{"compound": "Rb3Ca2I2Cl5", "space_group": "I4/mmm", "method": "r2SCAN shifted to the HSE06 gap+SOC", "static refractive index n(0)": 1.70, "ion-clamped dielectric constant": 2.89, "RI at 589 nm": 1.73, "optical anisotropy Δn in the long-wavelength limit": 0.022, "birefringence at 589 nm": 0.026, "Abbe no.": 33}